Computed values

Task: estimate the r2SCAN+rVV10 result for rhombohedral La4Lu in R-3m, rhombohedral.
Answer: theoretical density 6.86 g/cm^3, formation energy with respect to competing phases 24 meV per atom, E_coh per atom 4.28 eV/atom and DOS at EF 1.18 per eV per atom

Task: estimate the r2SCAN+rVV10 result for orthorhombic Pb2SnF6 in Pnma, orthorhombic.
Answer: theoretical density 7.52 g/cm^3, formation energy with respect to competing phases 33 meV per atom and E_coh per atom 4.19 eV/atom

Task: estimate the DFT (r2SCAN) result for cubic Y3ThZn4 in Im-3m, cubic.
Answer: theoretical density 6.84 g/cm^3, E_coh per atom 3.34 eV/atom and DOS at EF 0.762 per eV per atom

Task: estimate the DFT (r2SCAN) result for orthorhombic Zr2TiGeO8 in Cmmm, orthorhombic.
Answer: theoretical density 5.25 g/cm^3, formation energy with respect to competing phases 123 meV per atom and E_coh per atom 6.60 eV/atom

Q: What does r2SCAN+rVV10 give for triclinic LiCu5Be(BF4)F12 in P1, triclinic?
A: The theoretical density is 4.17 g/cm^3 and the E_coh per atom is 4.30 eV/atom.

Q: What does DFT (PBEsol) give for orthorhombic SrPbGeS4 in Ama2, orthorhombic?
A: The theoretical density is 4.78 g/cm^3.

Task: estimate the DFT (r2SCAN) result for monoclinic AgCa2YS4 in P2/m, monoclinic.
Answer: theoretical density 3.78 g/cm^3, formation energy with respect to competing phases 47 meV per atom and E_coh per atom 4.84 eV/atom

Q: What does DFT (r2SCAN) give for orthorhombic Zr6OsPb2 in Cmcm, orthorhombic?
A: The theoretical density is 9.40 g/cm^3, the formation energy with respect to competing phases is 68 meV per atom, the E_coh per atom is 5.62 eV/atom and the DOS at EF is 0.70 per eV per atom.

Q: What does DFT (r2SCAN) give for Zr2ReRh in Fm-3m?
A: The theoretical density is 11.07 g/cm^3, the formation energy with respect to competing phases is 40 meV per atom and the DOS at EF is 0.25 per eV per atom.

Q: What does DFT (r2SCAN) give for rhombohedral ThMgH6 in R-3m, rhombohedral?
A: The theoretical density is 5.69 g/cm^3, the formation energy with respect to competing phases is 34 meV per atom and the E_coh per atom is 3.11 eV/atom.

Q: What does DFT (r2SCAN) give for 3R beta-indium(III) selenide?
A: The theoretical density is 5.84 g/cm^3, the formation energy with respect to competing phases is 34 meV per atom and the E_coh per atom is 3.13 eV/atom.
When In2Se3 (phase not stated) is measured, the density is 5.67 g/cm³ (300 K) and the cohesive energy is 3.05 eV per atom (heats of formation).

Q: What does DFT (r2SCAN) give for tetragonal TaRh2Ir in I4/mmm, tetragonal?
A: The theoretical density is 16.40 g/cm^3, the E_coh per atom is 7.02 eV/atom and the DOS at EF is 0.778 per eV per atom.